First-principles data

Mo(110), with half a layer of O in threefold hollows (2×1), surface Mo atom (bonded to 2 O and 10 Mo, and to N of the adsorbate; 1.0 Å below the adsorbate-free surface's top heavy atom) beside intact adsorbed NO, coverage 0.89 per nm²
functional: r2SCAN on r2SCAN+rVV10 geometries
remark: a bond of the surface opens
ground-state Bader charge of Mo: 0.98 e
Bader charge of Mo with the core hole (hole charge included): 0.51 e